rev-vdW-DF2 gives the band of the O-H stretch of hydrogen-bonded OH bonded to Si (one mode per cell) at the reacting site after the step O-Ru(C5H5)* + H2O → O-Ru(OH)* + CpH (earlier: RuCp2 binds at O-H and loses Cp as CpH) on α-cristobalite SiO2(101) with 4.9 single silanols per nm² (1.6 nm² cell) (remark: not checked against measurements; the product may have lower forms) an integrated IR absorption intensity per cell, polarised along the surface normal of 53 km/mol.
r2SCAN+rVV10 predicts that the band of the wag of NH2 bonded to Hf (mixed with the bend of NH bonded to Hf and Si; one mode per cell) at the reacting site after the step N-H* + N-Hf(NH2)3* → (N)2Hf(NH2)2* + NH3 (earlier: HfCl4 binds at N-H and loses Cl as HCl, then NH3 replaces the grafted group's Cl with NH2, releasing HCl (three times)) on (0001) surface of β-Si3N4 bearing 6.0 NH2 and 6.0 NH per square nanometer (in-plane cell area of 1.5 nm²) (remark: such values missed their lab check in r2SCAN+rVV10; the product may have lower forms; less sure, as it couples to atoms that were held) has a harmonic wavenumber of 431 cm^-1 and a harmonic wavenumber ν̃ of the deuterated analogue (D instead of H) of 337 cm^-1.
r2SCAN-D4//ωB97X-D3(BJ) gives the reactant complex of the gas-phase protolysis Al(NH2)2Cl + NH3 → Al(NH2)3 + HCl (singlet) (remark: not checked against measurements) a ΔH(298 K) relative to separated reactants of -103.1 kJ/mol.
r2SCAN+rVV10 predicts that the reaction NH2* + HCOOH → O2CH* + NH3 (surface group's replacement) on NH2/H-terminated GaN(10-10) (one NH2 per surface Ga, one H per surface N) (in-plane supercell area of 0.99 nm²) has a computed HOMO–LUMO gap of the thin slab before reaction (including surface states) of 2.56 eV and a computed post-reaction bandgap of the thin slab with surface states included and any volatile product desorbed of 2.59 eV.